{"formula": "densified SiO₂ glass", "case": "one Xe atom", "xc": "transition-state theory on r2SCAN+rVV10", "remark": "not checked against measurements; the glass is a bond-switching model; uncertain by an order of magnitude or more; a real film may be far more permeable", "log10 of the permeability in mol/(m s Pa) (dilute gas, 25 °C, median over 5 cells)": -90.8, "log10 of the permeability in mol/(m s Pa) (dilute gas, 200 °C, median over 5 cells)": -62.6, "log10 of the permeability in mol/(m s Pa) (dilute gas, 400 °C, median over 5 cells)": -48.4, "log10 of the permeability in mol/(m s Pa) (dilute gas, 900 °C, median over 5 cells)": -33.9}
{"formula": "amorphous Si3N4", "case": "one Ne atom", "xc": "transition-state theory on PBE0-D3(BJ) on r2SCAN+rVV10 geometries", "remark": "not checked against measurements; a learned potential made the glass; uncertain by an order of magnitude or more; a real film may be far more permeable; in some cells the top is approximate, as no saddle converged", "log10 of the permeability in mol/(m s Pa) (dilute gas, 25 °C, median over 5 cells)": -90.5, "log10 of the permeability in mol/(m s Pa) (dilute gas, 200 °C, median over 5 cells)": -62.1, "log10 of the permeability in mol/(m s Pa) (dilute gas, 400 °C, median over 5 cells)": -47.8, "log10 of the permeability in mol/(m s Pa) (dilute gas, 900 °C, median over 5 cells)": -33.2}
{"formula": "hydrogenated amorphous carbon (a-C:H, 36 at.% H, C₉₆H₅₄ cell)", "case": "one HF molecule, at one cell's bottleneck, in a ring of 27 C atoms, centred 1.53 Å from the nearest atom of the undisturbed glass, closest contact H to H 1.69 Å", "xc": "transition-state theory on r2SCAN+rVV10", "remark": "not checked against measurements; the glass is a bond-switching model; uncertain by an order of magnitude or more; a real film may be far more permeable", "log10 of the permeability in mol/(m s Pa) (that cell's, dilute gas, 200 °C)": -22.0, "log10 of the permeability in mol/(m s Pa) (that cell's, dilute gas, 400 °C)": -19.8}
{"formula": "Si₄₂C₁₀O₆₄ model of amorphous silicon oxycarbide containing 9 at.% carbon and no hydrogen", "case": "one Xe atom", "xc": "transition-state theory on r2SCAN+rVV10", "remark": "not checked against measurements; the glass is a bond-switching model; uncertain by an order of magnitude or more; a real film may be far more permeable; in some cells the top is approximate, as no saddle converged", "log10 of the permeability in mol/(m s Pa) (dilute gas, 200 °C, median over 5 cells)": -36.5, "log10 of the permeability in mol/(m s Pa) (dilute gas, 400 °C, median over 5 cells)": -29.9, "log10 of the permeability in mol/(m s Pa) (dilute gas, 900 °C, median over 5 cells)": -23.2}
{"formula": "organosilicate glass (SiCOH) with one methyl group to three Si (modelled as Si30C10O55H30)", "case": "one Kr atom, at one cell's bottleneck, in a ring of 11 Si and 11 O atoms, centred 1.21 Å from the nearest atom of the undisturbed glass, closest contact Kr to H 2.64 Å", "xc": "transition-state theory on r2SCAN+rVV10", "remark": "not checked against measurements; the glass is a bond-switching model; uncertain by an order of magnitude or more; a real film may be far more permeable", "log10 of the permeability in mol/(m s Pa) (that cell's, dilute gas, 25 °C)": -27.4, "log10 of the permeability in mol/(m s Pa) (that cell's, dilute gas, 200 °C)": -22.5, "log10 of the permeability in mol/(m s Pa) (that cell's, dilute gas, 400 °C)": -20.0}
{"formula": "amorphous organosilicate dielectric (SiCOH) with a CH₂ bridge fraction of 0.25 (model composition Si₃₂C₁₆O₄₈H₃₂)", "case": "one Kr atom", "xc": "transition-state theory on r2SCAN on r2SCAN+rVV10 geometries", "remark": "not checked against measurements; the glass is a bond-switching model; may hold only below about 10^5 Pa; uncertain by an order of magnitude or more; a real film may be far more permeable", "log10 of the permeability in mol/(m s Pa) (dilute gas, 25 °C, median over 5 cells)": -34.2}
{"formula": "Si₄O₅N₂ in non-crystalline form", "case": "one Xe atom, at one cell's bottleneck, in a ring of 6 Si, 1 N and 5 O atoms, centred 1.95 Å from the nearest atom of the undisturbed glass, closest contact Xe to O 2.69 Å", "xc": "transition-state theory on r2SCAN+rVV10", "remark": "not checked against measurements; a learned potential made the glass; uncertain by an order of magnitude or more; a real film may be far more permeable", "log10 of the permeability in mol/(m s Pa) (that cell's, dilute gas, 25 °C)": -92.1, "log10 of the permeability in mol/(m s Pa) (that cell's, dilute gas, 200 °C)": -63.4, "log10 of the permeability in mol/(m s Pa) (that cell's, dilute gas, 400 °C)": -48.8, "log10 of the permeability in mol/(m s Pa) (that cell's, dilute gas, 900 °C)": -34.1}
{"formula": "organosilicate glass (SiCOH) with one methyl group to each Si (modelled as Si22C22O33H66)", "case": "one HCl molecule", "xc": "transition-state theory on r2SCAN+rVV10", "remark": "not checked against measurements; the glass is a bond-switching model; may hold only below about 10^5 Pa; uncertain by an order of magnitude or more; a real film may be far more permeable; in some cells a lower path may be missing, or the top is approximate, as no saddle converged, or one of the path's saddles is unconfirmed, so the barrier may be too low", "log10 of the permeability in mol/(m s Pa) (dilute gas, 25 °C, median over 5 cells)": -16.3}
{"formula": "borophosphosilicate glass with a 3:2:14 molar ratio of boron to phosphorus to silicon (model composition Si₂₈B₆P₄O₇₅)", "case": "one Cl2 molecule, at one cell's bottleneck, in a ring of 11 Si, 2 B, 1 P and 14 O atoms, centred 1.82 Å from the nearest atom of the undisturbed glass, closest contact Cl to O 2.68 Å", "xc": "transition-state theory on r2SCAN+rVV10", "remark": "not checked against measurements; the glass is a bond-switching model; uncertain by an order of magnitude or more; a real film may be far more permeable", "log10 of the permeability in mol/(m s Pa) (that cell's, dilute gas, 200 °C)": -27.2, "log10 of the permeability in mol/(m s Pa) (that cell's, dilute gas, 400 °C)": -23.7, "log10 of the permeability in mol/(m s Pa) (that cell's, dilute gas, 900 °C)": -20.1}
{"formula": "glassy SiO_x at x = 1.75 (Si₄₀O₇₀ structural model)", "case": "one Ar atom, at one cell's bottleneck, in a ring of 7 Si and 7 O atoms, centred 1.89 Å from the nearest atom of the undisturbed glass, closest contact Ar to O 2.57 Å", "xc": "transition-state theory on r2SCAN+rVV10", "remark": "not checked against measurements; the glass is a bond-switching model; may hold only below about 10^5 Pa; uncertain by an order of magnitude or more; a real film may be far more permeable", "log10 of the permeability in mol/(m s Pa) (that cell's, dilute gas, 25 °C)": -39.9}
{"formula": "porous OSG low-k dielectric (SiCOH) with Si:CH3 = 3:2 (represented by Si₂₇C₁₈O₄₅H₅₄)", "case": "one HCl molecule, at one cell's bottleneck, centred 2.63 Å from the nearest atom of the undisturbed glass, closest contact H to O 2.56 Å", "xc": "transition-state theory on r2SCAN+rVV10", "remark": "not checked against measurements; the glass is a bond-switching model; a lower path may be missing; uncertain by an order of magnitude or more; a real film may be far more permeable", "log10 of the permeability in mol/(m s Pa) (that cell's, dilute gas, 200 °C)": -11.7, "log10 of the permeability in mol/(m s Pa) (that cell's, dilute gas, 400 °C)": -12.1}
{"formula": "a-SiCN:H with 21 at.% H (modeled as Si₄₆N₃₂C₂₆H₂₈)", "case": "one H2 molecule", "xc": "transition-state theory on r2SCAN+rVV10", "remark": "not checked against measurements; the glass is a bond-switching model; for the intact gas, which may also react with the glass; uncertain by an order of magnitude or more; a real film may be far more permeable", "log10 of the permeability in mol/(m s Pa) (dilute gas, 25 °C, median over 5 cells)": -29.6, "log10 of the permeability in mol/(m s Pa) (dilute gas, 200 °C, median over 5 cells)": -23.6, "log10 of the permeability in mol/(m s Pa) (dilute gas, 400 °C, median over 5 cells)": -20.5}
{"formula": "a-SiCN:H with 39 at.% H (modeled as Si₃₆N₂₂C₂₈H₅₄)", "case": "one HCl molecule", "xc": "transition-state theory on r2SCAN+rVV10", "remark": "not checked against measurements; the glass is a bond-switching model; may hold only below about 10^4 Pa; for the intact gas, which may also react with the glass; uncertain by an order of magnitude or more; a real film may be far more permeable; in some cells what the saddle joins is unconfirmed, or the top is approximate, as no saddle converged, or the gas reacts beyond the saddle, or one of the path's saddles is unconfirmed, so the barrier may be too low", "log10 of the permeability in mol/(m s Pa) (dilute gas, 25 °C, median over 5 cells)": -27.1}
{"formula": "amorphous Ta2O5", "case": "one H2 molecule", "xc": "transition-state theory on r2SCAN+rVV10", "remark": "not checked against measurements; a learned potential made the glass; uncertain by an order of magnitude or more; a real film may be far more permeable; in some cells a lower path may be missing, or the top is approximate, as no saddle converged", "log10 of the permeability in mol/(m s Pa) (dilute gas, 25 °C, median over 5 cells)": -33.8, "log10 of the permeability in mol/(m s Pa) (dilute gas, 200 °C, median over 5 cells)": -26.4, "log10 of the permeability in mol/(m s Pa) (dilute gas, 400 °C, median over 5 cells)": -22.6}
{"formula": "fluorosilicate glass (SiOF) with 7% F (modelled as Si36F8O68)", "case": "one N2 molecule, at one cell's bottleneck, in a ring of 11 Si and 11 O atoms, centred 2.09 Å from the nearest atom of the undisturbed glass, closest contact N to O 2.66 Å", "xc": "transition-state theory on r2SCAN+rVV10", "remark": "not checked against measurements; the glass is a bond-switching model; uncertain by an order of magnitude or more; a real film may be far more permeable", "log10 of the permeability in mol/(m s Pa) (that cell's, dilute gas, 25 °C)": -24.4, "log10 of the permeability in mol/(m s Pa) (that cell's, dilute gas, 200 °C)": -20.8, "log10 of the permeability in mol/(m s Pa) (that cell's, dilute gas, 400 °C)": -19.0, "log10 of the permeability in mol/(m s Pa) (that cell's, dilute gas, 900 °C)": -17.0}
{"formula": "OH-containing amorphous SiO₂ (OH/Si molar ratio 1/6, cell composition Si₃₆O₇₅H₆)", "case": "one HF molecule", "xc": "transition-state theory on r2SCAN on r2SCAN+rVV10 geometries", "remark": "not checked against measurements; the glass is a bond-switching model; may hold only below about 10^1 Pa; uncertain by an order of magnitude or more; a real film may be far more permeable; in some cells a lower path may be missing", "log10 of the permeability in mol/(m s Pa) (dilute gas, 25 °C, median over 5 cells)": -17.9}
{"formula": "non-crystalline SiC hydrogenated to 42 at.% H (cell formula Si₄₀C₄₄H₆₀)", "case": "one CO molecule, at one cell's bottleneck, in a ring of 10 Si and 10 C atoms, centred 1.61 Å from the nearest atom of the undisturbed glass, closest contact C to H 1.85 Å", "xc": "transition-state theory on r2SCAN+rVV10", "remark": "not checked against measurements; the glass is a bond-switching model; for the intact gas, which may also react with the glass; uncertain by an order of magnitude or more; a real film may be far more permeable", "log10 of the permeability in mol/(m s Pa) (that cell's, dilute gas, 25 °C)": -45.9, "log10 of the permeability in mol/(m s Pa) (that cell's, dilute gas, 200 °C)": -34.7, "log10 of the permeability in mol/(m s Pa) (that cell's, dilute gas, 400 °C)": -29.0}
{"formula": "GeS₂ in non-crystalline form", "case": "one He atom", "xc": "transition-state theory on rev-vdW-DF2 on r2SCAN+rVV10 geometries", "remark": "not checked against measurements; a learned potential made the glass; uncertain by an order of magnitude or more; a real film may be far more permeable; in some cells a lower path may be missing", "log10 of the permeability in mol/(m s Pa) (dilute gas, 25 °C, median over 5 cells)": -17.4, "log10 of the permeability in mol/(m s Pa) (dilute gas, 200 °C, median over 5 cells)": -15.7, "log10 of the permeability in mol/(m s Pa) (dilute gas, 400 °C, median over 5 cells)": -14.9}
{"formula": "HfO₂ in non-crystalline form", "case": "one Ar atom", "xc": "transition-state theory on r2SCAN+rVV10", "remark": "not checked against measurements; a learned potential made the glass; uncertain by an order of magnitude or more; a real film may be far more permeable; in some cells a lower path may be missing", "log10 of the permeability in mol/(m s Pa) (dilute gas, 25 °C, median over 5 cells)": -102.5, "log10 of the permeability in mol/(m s Pa) (dilute gas, 200 °C, median over 5 cells)": -70.0, "log10 of the permeability in mol/(m s Pa) (dilute gas, 400 °C, median over 5 cells)": -53.5}
{"formula": "ZrO₂ in non-crystalline form", "case": "one Ar atom", "xc": "transition-state theory on PBE0-D3(BJ) on r2SCAN+rVV10 geometries", "remark": "not checked against measurements; a learned potential made the glass; uncertain by an order of magnitude or more; a real film may be far more permeable; in some cells a lower path may be missing, or what the saddle joins is unconfirmed, or the barrier is only a lower bound for its path", "log10 of the permeability in mol/(m s Pa) (dilute gas, 25 °C, median over 5 cells)": -104.6, "log10 of the permeability in mol/(m s Pa) (dilute gas, 200 °C, median over 5 cells)": -71.3, "log10 of the permeability in mol/(m s Pa) (dilute gas, 400 °C, median over 5 cells)": -54.4}
{"formula": "phosphosilicate glass with one P to eight Si (modelled as Si32P4O74)", "case": "one HF molecule, at one cell's bottleneck, in a ring of 7 Si, 2 P and 9 O atoms, centred 2.3 Å from the nearest atom of the undisturbed glass, closest contact H to O 1.70 Å", "xc": "transition-state theory on r2SCAN+rVV10", "remark": "not checked against measurements; the glass is a bond-switching model; may hold only below about 10^-1 Pa; uncertain by an order of magnitude or more; a real film may be far more permeable", "log10 of the permeability in mol/(m s Pa) (that cell's, dilute gas, 25 °C)": -13.8}
{"formula": "Ga₂O₃ in non-crystalline form", "case": "one He atom", "xc": "transition-state theory on rev-vdW-DF2 on r2SCAN+rVV10 geometries", "remark": "not checked against measurements; a learned potential made the glass; uncertain by an order of magnitude or more; a real film may be far more permeable", "log10 of the permeability in mol/(m s Pa) (dilute gas, 25 °C, median over 5 cells)": -39.1, "log10 of the permeability in mol/(m s Pa) (dilute gas, 200 °C, median over 5 cells)": -29.7, "log10 of the permeability in mol/(m s Pa) (dilute gas, 400 °C, median over 5 cells)": -24.9}
{"formula": "hydrogenated a-Si containing 10 atomic percent hydrogen (represented by H₁₂Si₁₀₈)", "case": "one NH3 molecule", "xc": "transition-state theory on r2SCAN on r2SCAN+rVV10 geometries", "remark": "not checked against measurements; a learned potential made the glass; for the intact gas, which may also react with the glass; uncertain by an order of magnitude or more; a real film may be far more permeable; in some cells the gas only turns or shifts at the saddle, or the barrier is only a lower bound for its path, or a lower path may be missing, or the top is approximate, as no saddle converged, or what the saddle joins is unconfirmed, or another electronic state may be lower", "log10 of the permeability in mol/(m s Pa) (dilute gas, 200 °C, median over 5 cells)": -47.1, "log10 of the permeability in mol/(m s Pa) (dilute gas, 400 °C, median over 5 cells)": -37.8}
{"formula": "amorphous HfSiO4", "case": "one Kr atom, at one cell's bottleneck, in a ring of 3 Hf, 4 Si and 7 O atoms, centred 1.94 Å from the nearest atom of the undisturbed glass, closest contact Kr to O 2.53 Å", "xc": "transition-state theory on r2SCAN+rVV10", "remark": "not checked against measurements; a learned potential made the glass; bonds of the glass change; uncertain by an order of magnitude or more; a real film may be far more permeable", "log10 of the permeability in mol/(m s Pa) (that cell's, dilute gas, 25 °C)": -59.6, "log10 of the permeability in mol/(m s Pa) (that cell's, dilute gas, 200 °C)": -42.9, "log10 of the permeability in mol/(m s Pa) (that cell's, dilute gas, 400 °C)": -34.4, "log10 of the permeability in mol/(m s Pa) (that cell's, dilute gas, 900 °C)": -25.8}